{"formula": "Na3CrH6", "sg": "No. 148", "case": "cadmium incorporated on the chromium sublattice (CdCr), site fraction 1/7", "xc": "MACE-MPA-0 (machine-learned potential)", "substitution energy [eV]": 1.95}
{"formula": "AcFBrI", "case": "chlorine incorporated on the fluorine sublattice (ClF) in a sheet, site fraction 1/9", "xc": "HSE06", "remark": "doubtful: it includes the strain energy of another functional's geometry", "substitution energy [eV]": 3.24}